First-principles data

Q: What does PET-OMat-S (machine-learned potential) give for L12 Pt3Sn (Pm-3m)?
A: The minimum optical phonon frequency ω_min at the Γ point (imaginary modes negative) is 80.48 cm-1.